Computed values

GGA-PBE gives Mn2AlSb [P21] (-1% uniaxial strain along [001]) a longest distance from Al to its first shell of neighbours of 3.148 Å and a mean transverse strain of 0.270 %.
r²SCAN predicts that trigonal Cd₂NF [P3̄m1] has a density of 7.265 g/cm³, a mean distance to the nearest neighbour of 2.391 Å, a lattice constant a of 3.384 Å, a lattice constant c of 5.943 Å and a mean distance from the Cd site to its 6 nearest neighbours of 2.461 Å.
GGA-PBEsol predicts that orthorhombic Pb₂ZrTiO₆ [Pmm2] (under biaxial strain of -0.5% in the (001) plane) has a volume of 13.6 Å³/atom.
SevenNet-0 (machine-learned potential) predicts that orthorhombic Ge₂BiGa₃S₈ [C222] has a volume of 21.4 Å³/atom.
r²SCAN predicts that NiAgIn4 [I422] (+1% biaxial strain in the (001) plane) has a density of states within about 0.2 eV of the Fermi level of 0.444 states/eV per atom, an energy relative to the unstrained cell of 1.826 meV/atom and a mean in-plane stress, positive in tension of 1.389 GPa.
rev-vdW-DF2 predicts that r-BN [R3m] has a lowest optical phonon at the zone centre (negative if imaginary) of 742.3 cm⁻¹.
GGA-PBE predicts that CuAu-I-type GaSb₀.₅As₀.₅ (pressure: 4 GPa) has a lattice constant a of 4.144 Å, a lattice constant c of 5.849 Å, a density of 5.556 g/cm³, a mean distance to the nearest neighbour of 2.507 Å and a mean distance from the Ga site to its 4 nearest neighbours of 2.538 Å.
GGA-PBEsol predicts that orthorhombic Pt₇Si₄ [Imm2] has a density of states within about 0.4 eV of the Fermi level of 0.325 states/eV per atom.
optB86b-vdW gives cubic VC [Fm3̄m] (constrained to the TaC lattice) a density of states at the Fermi level of 0.812 states/eV per atom, a mean Fermi velocity of 3.527 10⁵ m/s and a largest spin moment on one atom of 0.000 μB.
rVV10 gives trigonal GeSb₄Te₇ a volume of 33.1 Å³/atom.
PBE+SOC predicts that an isolated sheet of HfSSe has an ionization energy of 5.62 eV.
PBE+D3(BJ) predicts that InSbSe3 [R3m] has a bulk modulus of 38 GPa.
GGA-PBEsol gives orthorhombic PtNiSi₂ [Pmn2₁] ((010) in-plane biaxial strain of +4.5%, no out-of-plane cell relaxation) a density of states within about 0.2 eV of the Fermi level of 0.368 states/eV per atom, an energy relative to the unstrained cell of 59.58 meV/atom and a mean in-plane stress, positive in tension of 14.10 GPa.
GGA-PBE predicts that wurtzite AlSb [P6₃mc] (under biaxial strain of -0.5% in the (0001) plane) has a lattice constant a of 4.372 Å, a lattice constant c of 7.249 Å, a density of 4.116 g/cm³, a mean distance to the nearest neighbour of 2.687 Å, a shortest distance from Sb to its first shell of neighbours of 2.687 Å and a longest distance from Sb to its first shell of neighbours of 2.704 Å. When unstrained AlSb (cubic, F-43m) is measured, the density is 4.26 g/cm³ (298 K).
SevenNet-l3i5 (machine-learned potential) predicts that rhombohedral ScIn₂GaO₆ [R3] (under biaxial strain of -3.6% in the (0001) plane) has an energy relative to the unstrained cell of 32.79 meV/atom and a mean in-plane stress, positive in tension of -12.33 GPa.
GGA-PBE predicts that tetragonal PbSi₂N₄ [I4̄2d] has a volume of 12.0 Å³/atom.